According to GGA-PBE, B2 NiMn has a DOS near EF (about ±0.2 eV) of 0.707 states/eV per atom, an average Fermi velocity of 3.918 10⁵ m/s, a near-EF spin polarization of -48.23 % and a maximum local spin moment of 3.861 Bohr magnetons.

According to WC, cubic potassium tungsten chloride K₂WCl₆ (Fm-3m) has a DOS near EF (about ±0.2 eV) of 1.038 states/eV per atom.